(001) monoclinic strontium selenite surface (P21/m) / r²SCAN / surface formation energy 0.32 J/m^2